Simulation summary

HSE06 run on lizardite-type Co3Si2O5(OH)4 (P31m) finished: theoretical bandgap = 4.05 eV
HSE06 run on Ba5Bi5O13 (C2) finished: theoretical bandgap = 0.99 eV
HSE06 run on MnNbVSe4 (Cm) finished: theoretical bandgap = 0.54 eV
HSE06 run on Cs2In2Bi2O (C2/m) finished: theoretical bandgap = 0.85 eV
HSE06 run on rubidium hexafluorohafnate (Rb2HfF6) (P42/mnm) finished: theoretical bandgap = 8.81 eV
r2SCAN run on SrCaSn(PO4)2 (P21/m) finished: theoretical bandgap = 4.84 eV
HSE06 run on PuHS (P-6m2) finished: theoretical bandgap = 1.09 eV
HSE06 run on K3TeS2 (P-62m) finished: theoretical bandgap = 1.10 eV